- dangling-bond C adatom (over second-layer C, Si3 backbonds) near SiO2/4H-SiC on the polar faces, 0.5 Å into the amorphous SiO2 from interface 1, the Si face, (0001), of 4H-SiC against SiO2, total charge 0, reaction: among the atoms of C• + H2O, a step that breaks Si-C and O-H and forms C-H: r2SCAN meta-GGA (remark: one path at one site in one model; a more direct path may be much lower; not checked against measurements) energy of the transition state relative to the neutral dangling bond alone and H2O in the gas -0.05 eV
- Si dangling bond back-bonded to three O atoms near the Si(001)/SiO2 interface, model 4, 3.3 Å into the amorphous SiO2 from interface 1, total charge 0, reaction: Si• + H2O → Si-OH + H: RPBE (remark: one path at one site in one model; the bonds that change differ from those named; a higher saddle may be missing; only one step of a longer route, starting from an intermediate; not checked against measurements) energy of the transition state relative to the neutral dangling bond alone and H2O in the gas 0.68 eV